Task: estimate the HSE06+D3(BJ) result for C$_{12}$H$_{14}$N$_{4}$O$_{6}$Hg (No. 2) (in the C$_{12}$H$_{14}$N$_{4}$O$_{6}$Zn lattice).
Answer: calculated lowest direct bandgap 3.754 eV

Q: What does HSE06 give for CsGaSe$_{2}$ (No. 15)?
A: The calculated lowest direct bandgap is 3.554 eV and the hole eff. mass (directional harmonic avg.) is 1.385 m0.